| compound | symmetry | system | theory | remark | result | experimental value |
|---|---|---|---|---|---|---|
| NbI3Br2 | P-1, triclinic | - | r2SCAN+D4 | - | density 4.74 g/cm³; energy above competing phases 5 meV/atom | - |
| LiPbF3 | P63 | gap: HSE06, wavelength: 589, thickness: 500 | r2SCAN+rVV10 | - | computed Kane energy of the transition across the least direct gap 3.98 eV | - |
| palladous chloride | Immm, orthorhombic | - | r2SCAN+rVV10 | - | density 4.28 g/cm³; energy above competing phases 44 meV/atom; cohesive energy 3.00 eV/atom | PdCl2 (phase not stated): cohesive energy = 2.83 eV per atom (heats of formation); PdCl2 (rhombic, Pnnm): density = 4 g/cm³ |
| antimonic oxide | C2/c, monoclinic | - | diffusion Monte Carlo on cohesion (with LDA's fixed nodes) | - | cohesive energy by diffusion Monte Carlo 4.26 eV per atom | cohesive energy = 4.2 eV per atom |
| Si6BiAs3 | P-3m1, trigonal | - | r2SCAN+rVV10 | - | shear modulus 24 GPa; Young's modulus 59 GPa | - |
| TiCuCsSe3 | Cmc2_1, orthorhombic | - | r2SCAN | - | formation energy -1.16 eV per atom | - |
| Be4RuSi | F-43m, cubic | - | r2SCAN | - | formation energy -0.39 eV per atom | - |
| KLiFe2O4 | Ama2 | - | r2SCAN | - | volume 15.3 Å³ per atom | - |
| Mn5Sb2O12 | I4_1/acd, tetragonal | - | r2SCAN | the magnetic order is undecided | net magnetic moment 0.00 μB per atom | - |
| Co2VTaAs2 | Pmn2_1, orthorhombic | - | r2SCAN | - | computed band gap 0.00 eV | - |
| Nb2I7 | C2, monoclinic | - | r2SCAN+rVV10 | - | formation energy -0.53 eV per atom | - |
| Chevrel-phase Mo3Te4 | - | - | r2SCAN | - | shear modulus 15 GPa; Young's modulus 39 GPa | - |
| Cu2Pb7O8Br2 | Cm, monoclinic | - | r2SCAN+rVV10 | - | largest atomic moment 0.60 μB; magnetisation 0.00 T; lead of parallel spins over the best other order -4 meV per magnetic atom | - |
| Li2FeH4 | I4/mmm | - | r2SCAN | - | net magnetic moment 0.00 μB per atom | - |
| ScLuAs2 | P-4m2, tetragonal | - | r2SCAN | - | computed band gap 1.72 eV | - |
| cubic caesium lead bromide | Pm-3m, cubic | - | HSEsol | - | formation energy -1.38 eV per atom | - |